Q: What does HSE give for a Zr-on-Al substitution adjacent to a Mg-on-Al substitution in w-aluminum nitride (charge +1, spin 1/2, about Cs symmetry, nucleus: Al with 4 N at 1.87 to 1.91 Å, 1.91 Å from the atom with the most spin) (remark: the isotropic part lacks core polarization)?
A: The isotropic ²⁷Al hyperfine coupling a is -26.3 MHz and the axial ²⁷Al hyperfine coupling b (A∥ = a + 2b) is 1.03 MHz.

Task: estimate the DD-PBE0 on HSE06 geometries result for interstitial Co in α-alumina in R-3c, No. 167 (charge 0, spin 1/2, about C1 symmetry, nucleus: Al with 6 O at 1.89 to 1.95 Å, 2.31 Å from the atom with the most spin) (remark: this charge is never the stable one; the isotropic part lacks core polarization).
Answer: isotropic ²⁷Al hyperfine coupling a -14.0 MHz and axial ²⁷Al hyperfine coupling b (A∥ = a + 2b) 1.28 MHz